Simulation summary

I1 La1 Os1 (R-3m) / r2SCAN+rVV10 / volume: 31.7 Å³ per atom
Al1 Cs3 Ge2 O7 (C2/c) / the Bethe-Salpeter equation (on r2SCAN's bands, from G0W0's gap) / theoretical first bright exciton energy (based on the G0W0 gap): 5.71 eV
Te2Cl (C2/m) / DFT-HSE06 / theoretical lowest direct bandgap: 1.32 eV
Ba3 F4 Sb1 (P4/mmm) / r2SCAN+rVV10 / formation enthalpy: -3.44 eV atom⁻¹
C3 Sc1 Zr2 (P-3m1) / DFT-r2SCAN / mass per unit volume: 5.61 g/cm^3 / energy relative to competing phases: 84 meV per atom / E_coh per atom: 7.16 eV atom⁻¹ / electronic density of states at the Fermi level N(E_F): 0.34 per eV per atom
As2 Bi1 Na1 Sn1 (R3m) / DFT-HSE06 / theoretical band gap: 0.00 eV
K1 Se2 Ta1 (P63/mmc) / DFT-r2SCAN / electronic dielectric constant: 10.70 / lowest Γ-point optical vibrational wavenumber: 35 cm-1 / maximum zone-center phonon frequency with LO-TO splitting: 267 cm-1
Li1 Mg2 Sb1 (Fm-3m) / DFT-r2SCAN / formation enthalpy: -0.12 eV atom⁻¹
Li2YSbS4 (C2) / DFT-r2SCAN / volume: 20.7 Å³ per atom
KCd2 (P63/mmc) / DFT-r2SCAN / volume: 29.1 Å³ per atom
Al1 O4 P1 (I-4) / DFT-HSE06 / formation enthalpy: -2.79 eV atom⁻¹ [experiment: Al1 O4 P1 (phase not stated): formation enthalpy = -1733.8 kJ/mol (single crystal, 298 K)]
LiCaAlN2 (P3m1) / DFT-r2SCAN / volume: 11.1 Å³ per atom
Na2CdSe2 (Cmc21) / r2SCAN+rVV10 / volume: 24.6 Å³ per atom
RbInSi2S6 (I4/mcm) / r2SCAN+rVV10 / mass per unit volume: 2.67 g/cm^3 / energy relative to competing phases: 40 meV per atom / E_coh per atom: 4.07 eV atom⁻¹
Cs1 O2 Tl1 (R-3m) / DFT-r2SCAN / theoretical band gap: 2.49 eV
Bi1 Rb1 S2 (R-3m) / DFT-r2SCAN / ε_s: 50.2